1. Al₂Ag₃Ca₂ (space group C2/m): r²SCAN minimum Ag–Al interatomic distance 2.68 Å, minimum Ca–Al interatomic distance 3.12 Å
2. SnAg₂Te₃ (space group Imm2): r2SCAN+rVV10 L* 59, a* 1, b* value -7, CIELAB chroma C* 8
3. Mg5RhAg4 (space group P4/mmm): r²SCAN reflectance at 450 nm 69 %, reflectance at 550 nm 72 %, reflectance at 633 nm 70 %, reflectance at 650 nm 71 %
4. SrNiGa (space group C2/m): r²SCAN enthalpy of formation -0.31 eV per atom